Simulation summary

TiHCpCl2 adsorbed on Al-terminated Al3Ti(110) / rev-vdW-DF2 (remark: this method missed its lab check) / ΔE_form (ref. Ti(s), CH₄(g), HCl(g), H₂(g)) 0.50 eV
chlorine incorporated in place of oxygen in the amorphous InGaZnO₄ network, oxygen position formerly bound to gallium (1.83 Å) and zinc (1.93, 1.96 Å), electron chemical potential at the CBM, atomic references ½Cl₂ and ½O₂ / r2SCAN (remark: a learned potential made the glass; not checked against measurements; one site in one model; in a larger cell the conduction band may take its electrons; includes a lasting rearrangement of the glass) / formation energy at charge -1 3.21 eV
Al/Co-terminated CoAl(110) with adsorbed AlF₂ / optB88-vdW//rev-vdW-DF2 (remark: the same calculation in rev-vdW-DF2 missed its lab check) / E_f [reference phases: Al(s), HF(g), H₂(g)] -4.44 eV
N_O in amorphous In-Ga oxide (In:Ga = 1:2), oxygen position formerly bound to gallium (1.83 Å) and indium (2.06, 2.15 Å), electron chemical potential at the CBM, atomic references ½N₂ and ½O₂ / DD-PBE0 (remark: a learned potential made the glass; not checked against measurements, and a related check on crystals missed; a single hole may be bound too weakly; one site in one model) / formation energy at charge 0 4.49 eV
single N-for-O substitution in an amorphous oxide with cation composition In:Ga:Zn = 2:1:2, O site originally coordinated by Ga (1.90 Å) and three Zn (2.05, 2.05, 2.05 Å), EF at the CBM, referenced to ½N₂ and ½O₂ / HSE06 (relaxed in HSE06) (remark: a learned potential made the glass; not checked against measurements, and a related check on crystals missed; one site in one model) / formation energy at charge +1 4.15 eV / formation energy at charge 0 4.54 eV / formation energy at charge -1 3.91 eV
BC on Mo(321) / optB88-vdW//rev-vdW-DF2 (remark: the same calculation in rev-vdW-DF2 missed its lab check) / E_form (ref. BH₃(g), CH₄(g), H₂(g)) -0.69 eV
Ni/Si-terminated NiSi(111) with adsorbed C2 / optB88-vdW//rev-vdW-DF2 (remark: the same calculation in rev-vdW-DF2 missed its lab check) / formation energy w.r.t. CH₄(g) + H₂(g) 3.57 eV
single water molecule incorporated molecularly or as two hydroxyl groups in amorphous indium gallium zinc oxide (In:Ga:Zn = 4:2:3), at a site beside a void where it rests at charge 0 as two hydroxyls, with O bonded to Zn at 2.02 Å, In at 2.18 Å, In at 2.43 Å, and O bonded to Zn at 2.01 Å, Zn at 2.07 Å, In at 2.42 Å, Fermi level at the conduction band minimum, against water vapour / HISS (remark: a learned potential made the glass; not checked against measurements, and a related check on crystals missed; without dispersion; one site in one model) / formation energy at charge 0 -0.61 eV
CH3CH2CH2CH2 adsorbed on N/Ti-terminated TiN(100) / r2SCAN+rVV10//rev-vdW-DF2 (remark: the same calculation in rev-vdW-DF2 missed its lab check) / formation energy w.r.t. CH₄(g) + H₂(g) 2.42 eV
Rh(CH2CHCH2) adsorbed on Rh(211) / optB88-vdW//rev-vdW-DF2 (remark: the same calculation in rev-vdW-DF2 missed its lab check) / E_f [reference phases: Rh(s), CH₄(g), H₂(g)] 1.80 eV
single water molecule incorporated molecularly or as two hydroxyl groups in amorphous indium gallium zinc oxide (In:Ga:Zn = 2:3:1), at a site beside a void where it rests at charge 0 as two hydroxyls, with O bonded to Zn at 2.03 Å, In at 2.17 Å, In at 2.49 Å, and O bonded to Zn at 2.00 Å, In at 2.18 Å, In at 2.29 Å, Fermi level at the conduction band minimum, against water vapour / HISS (remark: a learned potential made the glass; not checked against measurements, and a related check on crystals missed; without dispersion; one site in one model) / formation energy at charge 0 -1.42 eV
CHCHCHCHC adsorbed on Ru(10-15) / RPBE//rev-vdW-DF2 (remark: the same calculation in rev-vdW-DF2 missed its lab check) / formation energy w.r.t. CH₄(g) + H₂(g) 5.60 eV